DFT results

Q: What does DFT-r2SCAN give for PdCu5Si2 (Immm)?
A: The average partial charge on palladium by Bader partitioning is -0.39 e, the average partial charge on copper by Bader partitioning is 0.01 e and the average partial charge on silicon by Bader partitioning is 0.18 e.

Q: What does DFT-r2SCAN give for monoclinic Ga$_{5}$Ni$_{6}$ (C2/m)?
A: The average partial charge on nickel by Bader partitioning is -0.29 e and the average partial charge on gallium by Bader partitioning is 0.35 e.

Q: What does DFT-r2SCAN give for monoclinic Cu$_{2}$Si$_{4}$Zr$_{3}$ (C2/m)?
A: The average partial charge on zirconium by Bader partitioning is 1.47 e, the average partial charge on copper by Bader partitioning is -0.60 e and the average partial charge on silicon by Bader partitioning is -0.80 e.

Q: What does r²SCAN+rVV10 give for CsKNaAs (P-3m1)?
A: The average partial charge on cesium by Bader partitioning is 0.60 e, the average partial charge on potassium by Bader partitioning is 0.70 e, the average partial charge on sodium by Bader partitioning is 0.75 e and the average partial charge on arsenic by Bader partitioning is -2.05 e.

Q: What does DFT-r2SCAN give for tetragonal As$_{2}$BiCaO$_{8}$ (I-4)?
A: The average partial charge on calcium by Bader partitioning is 1.66 e, the average partial charge on bismuth by Bader partitioning is 2.29 e, the average partial charge on arsenic by Bader partitioning is 2.84 e and the average partial charge on oxygen by Bader partitioning is -1.20 e.

Task: estimate the DFT-r2SCAN result for monoclinic CeLi$_{2}$PbSe$_{4}$ (P2/m).
Answer: average partial charge on lithium by Bader partitioning 0.91 e, average partial charge on lead by Bader partitioning 0.95 e, average partial charge on cerium by Bader partitioning 1.85 e and average partial charge on selenium by Bader partitioning -1.15 e

Q: What does DFT-r2SCAN give for monoclinic Ba$_{2}$PbTl (P2$_{1}$/m)?
A: The average partial charge on barium by Bader partitioning is 1.20 e, the average partial charge on thallium by Bader partitioning is -1.02 e and the average partial charge on lead by Bader partitioning is -1.38 e.

Task: estimate the DFT-r2SCAN result for monoclinic GaMgSr (C2/m).
Answer: average partial charge on strontium by Bader partitioning 1.28 e, average partial charge on magnesium by Bader partitioning 0.80 e and average partial charge on gallium by Bader partitioning -2.08 e

Q: What does DFT-r2SCAN give for Pd9Cu2Sb (P4/mmm)?
A: The average partial charge on palladium by Bader partitioning is -0.15 e, the average partial charge on copper by Bader partitioning is 0.30 e and the average partial charge on antimony by Bader partitioning is 0.71 e.

Task: estimate the DFT-r2SCAN result for tetragonal Ni$_{8}$Si (I4/mmm).
Answer: average partial charge on nickel by Bader partitioning -0.06 e and average partial charge on silicon by Bader partitioning 0.47 e

Task: estimate the DFT-r2SCAN result for monoclinic AgCrHfS$_{4}$ (P2/m).
Answer: average partial charge on silver by Bader partitioning 0.53 e, average partial charge on chromium by Bader partitioning 1.41 e, average partial charge on hafnium by Bader partitioning 2.24 e and average partial charge on sulfur by Bader partitioning -1.04 e

Q: What does DFT-r2SCAN give for orthorhombic B$_{13}$C$_{2}$Na (Imma)?
A: The average partial charge on sodium by Bader partitioning is 0.86 e, the average partial charge on boron by Bader partitioning is 0.34 e and the average partial charge on carbon by Bader partitioning is -2.62 e.

Q: What does DFT-r2SCAN give for filled skutterudite Fe$_{4}$LaSb$_{12}$?
A: The average partial charge on lanthanum by Bader partitioning is 1.49 e, the average partial charge on iron by Bader partitioning is -0.05 e and the average partial charge on antimony by Bader partitioning is -0.11 e.

Task: estimate the DFT-r2SCAN result for tetragonal BGaLa$_{2}$Pt$_{6}$ (I4mm).
Answer: average partial charge on lanthanum by Bader partitioning 1.74 e, average partial charge on platinum by Bader partitioning -0.74 e, average partial charge on gallium by Bader partitioning 0.63 e and average partial charge on boron by Bader partitioning 0.33 e

Task: estimate the r²SCAN+U result for monoclinic CaMoO$_{3}$ (P2$_{1}$/c).
Answer: average partial charge on calcium by Bader partitioning 1.60 e, average partial charge on molybdenum by Bader partitioning 2.33 e and average partial charge on oxygen by Bader partitioning -1.31 e

Q: What does DFT-r2SCAN give for Li5PuSe4 (Immm)?
A: The average partial charge on lithium by Bader partitioning is 0.89 e, the average partial charge on plutonium by Bader partitioning is 1.70 e and the average partial charge on selenium by Bader partitioning is -1.53 e.

Task: estimate the DFT-r2SCAN result for tetragonal Al$_{2}$BLaTc$_{2}$ (P4/mmm).
Answer: average partial charge on lanthanum by Bader partitioning 1.50 e, average partial charge on technetium by Bader partitioning -1.23 e, average partial charge on aluminum by Bader partitioning 0.85 e and average partial charge on boron by Bader partitioning -0.72 e

Task: estimate the DFT-r2SCAN result for orthorhombic CS$_{2}$Sc$_{4}$ (Cmmm).
Answer: average partial charge on scandium by Bader partitioning 1.45 e, average partial charge on carbon by Bader partitioning -2.31 e and average partial charge on sulfur by Bader partitioning -1.75 e

Q: What does DFT-r2SCAN give for orthorhombic MgScZr$_{6}$ (Amm2)?
A: The average partial charge on scandium by Bader partitioning is 1.12 e, the average partial charge on magnesium by Bader partitioning is 1.35 e and the average partial charge on zirconium by Bader partitioning is -0.41 e.

Q: What does r²SCAN+rVV10 give for Rb2MgZr2Te6 (C2/m)?
A: The average partial charge on rubidium by Bader partitioning is 0.79 e, the average partial charge on magnesium by Bader partitioning is 1.65 e, the average partial charge on zirconium by Bader partitioning is 1.86 e and the average partial charge on tellurium by Bader partitioning is -1.16 e.

Q: What does DFT-r2SCAN give for monoclinic Ca$_{5}$Cu (C2/m)?
A: The average partial charge on copper by Bader partitioning is -2.97 e.

Task: estimate the r²SCAN+rVV10 result for orthorhombic K$_{3}$PaSe$_{4}$ (Cmmm).
Answer: average partial charge on potassium by Bader partitioning 0.80 e, average partial charge on protactinium by Bader partitioning 2.18 e and average partial charge on selenium by Bader partitioning -1.14 e

Q: What does r²SCAN+rVV10 give for Ba2RhP (R3m)?
A: The average partial charge on barium by Bader partitioning is 0.85 e, the average partial charge on rhodium by Bader partitioning is -0.70 e and the average partial charge on phosphorus by Bader partitioning is -1.00 e.

Q: What does DFT-r2SCAN give for rhombohedral CuRh$_{2}$Sc$_{4}$Zn (R-3m)?
A: The average partial charge on scandium by Bader partitioning is 1.53 e, the average partial charge on rhodium by Bader partitioning is -2.04 e, the average partial charge on copper by Bader partitioning is -1.12 e and the average partial charge on zinc by Bader partitioning is -0.94 e.